Task: estimate the RPBE result for MoSi2 (space group P6222, No. 180) (C40 structure, uniaxial tension along [2-1-10], all other stress components relaxed) (remark: not checked against measurements; treated as a metal, though r2SCAN gives it a small gap).
Answer: engineering strain at the peak of the tensile stress–strain curve 17.5 %

Task: estimate the DFT-PBEsol result for W5Si3 (space group I4/mcm, No. 140) (W5Si3 prototype, [100] tensile loading, all other stresses zero) (remark: not checked against measurements).
Answer: engineering strain at the peak of the tensile stress–strain curve 17.5 %

Q: What does DFT-PBEsol give for TiB2 (space group P6/mmm, No. 191) (AlB2 prototype, [2-1-10] tensile loading, all other stresses zero) (remark: not checked against measurements; in r2SCAN an instability sets in before the peak)?
A: The engineering strain at the peak of the tensile stress–strain curve is 27.5 %.

Task: estimate the DFT-PBEsol result for AlN (space group F-43m) (in tension along [110], other stresses relaxed) (remark: not checked against measurements).
Answer: engineering strain at the peak of the tensile stress–strain curve 17.5 %